Calculated properties

| Compound | Space group | System | Theory | Result |
|---|---|---|---|---|
| B2 NiMn | Pm-3m | +4.5% uniaxial strain along [111], other dimensions held | DFT (r2SCAN) | lowest optical phonon at the zone centre (negative if imaginary) 218.2 cm⁻¹ |
| NiCo2Cd3 | P4/mmm | on the lattice of NiCo2Al3 | DFT (PBEsol) | lowest optical phonon at the zone centre (negative if imaginary) 150.2 cm⁻¹ |
| rhombohedral Cs4BeBi2 | R-3m | - | DFT (PBEsol) | lowest optical phonon at the zone centre (negative if imaginary) 20.06 cm⁻¹ |
| WC-type MoC | - | (0001) in-plane biaxial strain of -2% | DFT-LDA | lowest optical phonon at the zone centre (negative if imaginary) 578.3 cm⁻¹ |
| orthorhombic Sc2HfSe4 | Cmmm | - | DFT (r2SCAN) | lowest optical phonon at the zone centre (negative if imaginary) 74.32 cm⁻¹ |
| hexagonal HfZrCSb | P-6m2 | - | PET-OMat-S (machine-learned potential) | lowest optical phonon at the zone centre (negative if imaginary) 61.72 cm⁻¹ |
| tetragonal Zn4S2SeTe | P-4m2 | - | DFT (r2SCAN) | lowest optical phonon at the zone centre (negative if imaginary) 54.89 cm⁻¹; mean lattice thermal conductivity at 300 K 12.36 W/(m K); lattice thermal conductivity across the c axis at 300 K 13.69 W/(m K); lattice thermal conductivity along the c axis at 300 K 9.716 W/(m K); mean lattice thermal conductivity at 300 K with a single isotope of each element 12.90 W/(m K) |
| tetragonal AgCuIn2Te4 | I-4 | pressurized to 4 GPa | DFT (r2SCAN) | lowest optical phonon at the zone centre (negative if imaginary) 30.30 cm⁻¹ |
| orthorhombic Cd3HgS4 | Amm2 | - | DFT (r2SCAN) | lowest optical phonon at the zone centre (negative if imaginary) 25.30 cm⁻¹; mean lattice thermal conductivity at 300 K 2.586 W/(m K); mean lattice thermal conductivity at 300 K with a single isotope of each element 2.638 W/(m K) |
| monoclinic In2Te5 | C2/m | +0.75% axial strain in the [010] direction | r²SCAN+D3(BJ) | lowest optical phonon at the zone centre (negative if imaginary) 28.84 cm⁻¹ |
| K2TeO4 | I4/mmm | - | r²SCAN+D3(BJ) | lowest optical phonon at the zone centre (negative if imaginary) 139.9 cm⁻¹; mean electronic relative permittivity 3.262; long-wavelength refractive index (mean over directions) 1.806; birefringence (extraordinary less ordinary index) -0.119 |
| monoclinic Pb2Zn3CdO6 | C2 | - | DFT (PBEsol) | lowest optical phonon at the zone centre (negative if imaginary) -169.9 cm⁻¹; mean electronic relative permittivity 7.247; long-wavelength refractive index (mean over directions) 2.692 |
| trigonal Si2GeSSe5 | P3m1 | - | rVV10 | lowest optical phonon at the zone centre (negative if imaginary) 21.43 cm⁻¹ |
| tetragonal LaScP2 | P4/mmm | - | HSE12s | lowest optical phonon at the zone centre (negative if imaginary) 22.58 cm⁻¹ |
| tetragonal RbAgH3 | I4/mmm | - | hybrid DFT (HSE06) | lowest optical phonon at the zone centre (negative if imaginary) 50.38 cm⁻¹ |
| triclinic Zn4SeS3F4 | P1 | - | DFT (r2SCAN) | lowest optical phonon at the zone centre (negative if imaginary) 32.81 cm⁻¹; mean electronic relative permittivity 3.360; long-wavelength refractive index (mean over directions) 1.833 |
| tiemannite (HgSe) | - | -1% axial strain in the [111] direction | PBEsol+D3(BJ) | lowest optical phonon at the zone centre (negative if imaginary) 137.0 cm⁻¹ |
| tetragonal RbLiWO4 | I-4 | uniaxial ε_[001] = -3.6%, ε⊥ = 0 | PET-OMAD-S (machine-learned potential) | lowest optical phonon at the zone centre (negative if imaginary) 82.57 cm⁻¹ |
| hexagonal Pt5In | P-62m | - | DFT (PBEsol) | lowest optical phonon at the zone centre (negative if imaginary) 61.42 cm⁻¹ |
| tetragonal SrPtGe3 | I4mm | pressurized to 5 GPa | MACE-MPA-0 (machine-learned potential) | lowest optical phonon at the zone centre (negative if imaginary) 82.84 cm⁻¹ |
| rhombohedral PbCdSeTe | R3m | - | DFT-LDA | lowest optical phonon at the zone centre (negative if imaginary) 64.50 cm⁻¹ |
| TiGeSi2O8 | Immm | +0.8% biaxial strain in the (001) plane | r²SCAN+D3(BJ) | lowest optical phonon at the zone centre (negative if imaginary) 130.3 cm⁻¹; mean electronic relative permittivity 4.395; long-wavelength refractive index (mean over directions) 2.096 |
| hcp Ni | - | - | vdW-DF-C09 | lowest optical phonon at the zone centre (negative if imaginary) 139.9 cm⁻¹ |
| hexagonal CsScS2 | P6_3/mmc | -3% axial strain in the [1-100] direction | DFT-LDA | lowest optical phonon at the zone centre (negative if imaginary) 54.17 cm⁻¹ |